* Cd2In2AlGaO8 (space group R3m): DFT-PBEsol (remark: doubtful: the cell and its end members may not have kept one structure) energy of mixing ΔE_mix (reference states: CdInAlO4 and CdInGaO4, both in space group R3m) 1.432 meV/atom